Computed values

Formula	System	Functional	Remark	Monolayer thickness (top atom of the uncoated surface to top atom of the molecules, excluding H) [Å]
Rh(111) (clean surface)	ordered monolayer of the amine C8H19N (R-NH2 → RNH2*, R = octyl), coverage 4.6 molecules nm⁻², 2 per surface cell	rev-vdW-DF2	this kind of calculation missed its lab check	10.2
unpassivated (110) face of rutile-structured GeO2	ordered monolayer of the alcohol C12H26O (R-OH → RO* + H*, R = dodecyl, H* on a surface anion), coverage 3.74 molecules nm⁻², 2 per surface cell	rev-vdW-DF2	this kind of calculation missed its lab check; sensitive to the slab's thickness; protons moved, so the layer isn't quite the equation's product	11.4
hydroxylated monoclinic-phase HfO2 (-111) bearing 2.3/nm² terminal OH and 2.3/nm² bridging OH	ordered monolayer of the silanetriol C12H28O3Si (O-H* + R-Si(OH)3 → O-Si(OH)2R* + H2O, R = dodecyl), coverage 4.58 molecules nm⁻², 2 per surface cell	rev-vdW-DF2	this kind of calculation missed its lab check; the silanes aren't cross-linked	13.5
Nb(110) (clean surface)	ordered monolayer of the carboxylic acid C9H18O2 (R-COOH → RCOO* + ½ H2, R = octyl), coverage 3.72 molecules nm⁻², 2 per surface cell	rev-vdW-DF2	this kind of calculation missed its lab check; a carboxylate has bent over, and binds through its carbon too	8.7
Ta(110) (clean surface)	ordered monolayer of the carboxylic acid C12H25NO2 (R-COOH → RCOO* + ½ H2, R = 11-aminoundecyl), coverage 4.35 molecules nm⁻², 1 per surface cell	rev-vdW-DF2	this kind of calculation missed its lab check; a carboxylate has bent over, and binds through its carbon too	13.8
Ru(0001) (clean surface)	ordered monolayer of the amine C10H6F17N (R-NH2 → RNH2*, R = 1H,1H,2H,2H-perfluorodecyl), coverage 2.65 molecules nm⁻², 1 per surface cell	rev-vdW-DF2	this kind of calculation missed its lab check	11.5
Pd(111) (clean surface)	ordered monolayer of the thiol C6H6S (R-SH → RS* + ½ H2, R = phenyl), coverage 4.36 molecules nm⁻², 2 per surface cell	rev-vdW-DF2	this kind of calculation missed its lab check; r2SCAN+rVV10's magnetism here may be an artefact	5.5
bare WC(0001), ending in W	ordered monolayer of the thiol C8H18S (R-SH → RS* + ½ H2, R = octyl), coverage 4.55 molecules nm⁻², 1 per surface cell	rev-vdW-DF2	this kind of calculation missed its lab check	9.9
bare Pt(111)	ordered monolayer of the alkyne C8H6 (R-C≡CH → RCC* + ½ H2, R = phenyl), 3.75 molecules per nm², 1 per cell	rev-vdW-DF2	this kind of calculation missed its lab check	6.0
bare CoSi2(111), ending in a Si-Co-Si trilayer	ordered monolayer of the carboxylic acid C19H38O2 (R-COOH → RCOO* + ½ H2, R = octadecyl), 5.47 molecules per nm², 2 per cell	rev-vdW-DF2	this kind of calculation missed its lab check	20.7
bare θ-TaN(0001), ending in Ta	ordered monolayer of the thiol C4H10S (R-SH → RS* + ½ H2, R = butyl), 5.38 molecules per nm², 2 per cell	rev-vdW-DF2	this kind of calculation missed its lab check	6.6
H-capped diamond(111), each top C atom bonded to exactly one H	ordered monolayer of the alkene C12H7F17 (C-H* + R-CH=CH2 → C-CH2CH2R*, R = 1H,1H,2H,2H-perfluorodecyl), coverage 2.61 molecules nm⁻², 1 per surface cell	rev-vdW-DF2	this kind of calculation missed its lab check	13.3
unpassivated (110) face of rutile-structured TiO2	ordered monolayer of the carboxylic acid C7H6O2 (R-COOH → RCOO* + H*, R = phenyl, H* on a surface anion), coverage 2.61 molecules nm⁻², 1 per surface cell	rev-vdW-DF2	this kind of calculation missed its lab check; sensitive to the slab's thickness	5.2
bare GaN(10-10) surface	ordered monolayer of the amine C10H6F17N (R-NH2 → RNH2*, R = 1H,1H,2H,2H-perfluorodecyl), coverage 2.03 molecules nm⁻², 1 per surface cell	rev-vdW-DF2	this kind of calculation missed its lab check; protons moved, so the layer isn't quite the equation's product	9.0
Re(0001) (clean surface)	ordered monolayer of the carboxylic acid C19H38O2 (R-COOH → RCOO* + ½ H2, R = octadecyl), coverage 5.08 molecules nm⁻², 1 per surface cell	rev-vdW-DF2	this kind of calculation missed its lab check	22.5